Calculated properties

| Crystal | Functional | d(V-S), centre to ligand [Å] | IAO partial charge of the central V atom [e] | q<sub>Bader</sub>(V), central atom [e] |
|---|---|---|---|---|
| gaseous V(SH)4 | PBE0-D3(BJ) | 2.211 | 0.96 | 1.63 |